DFT results

Within GGA-PBEsol, an ordered Hf0.5Zr0.5Ga(110) slab (I41md) (6.8 Å film) is found to have a calculated band gap of 0.00 eV.
Ti5Nb (Amm2) was studied in MS0, where its calculated band gap equals 0.00 eV.
Within HSE, LaFe2AlO6 (Imm2) is found to have a calculated band gap of 2.31 eV.
the silver scandium aluminum oxide Ag3ScAl2O6 (C2/m) was studied in r2SCAN+rVV10, where its calculated band gap equals 1.96 eV.
Within N12, a (100)-oriented surface of titanium iridium silicide Ti2IrSi2 (P4/mbm) (6.1 Å film) is found to have a calculated band gap of 0.00 eV.
A sheet of CdBr2 (P63mc) (4 layers) was studied in GW (G0W0 from r2SCAN), where its calculated band gap equals 5.12 eV. Measurements on bulk CdBr2 (R-3m) find a band gap of 4.47 eV.
Within rMS-RPBEl, a (101)-oriented surface of VIr3In2 intermetallic (P4/mmm) (11.2 Å film) is found to have a calculated band gap of 0.00 eV.
Within vdW-DF-C09, IrNiAg5 intermetallic (Cm) is found to have a calculated band gap of 0.00 eV.
Within HSE, the (10-10) surface of Zr3Ir2RhGa3 (P-62m) (12.4 Å film) is found to have a calculated band gap of 0.00 eV.
Within HSE, a (100)-oriented surface of indium titanium oxide In2TiO3 (Pnma) (6.0 Å film) is found to have a calculated band gap of 2.32 eV.
A (100)-oriented surface of Ti5ZnGa2 intermetallic (I4/mmm) (4.0 Å film) was studied in GGA-PBEsol, where its calculated band gap equals 0.00 eV.
Within GGA-PBEsol, a (110) film of CrRuIrGa (about 10 Å thick, with V for the outermost Cr) is found to have a calculated band gap of 0.00 eV.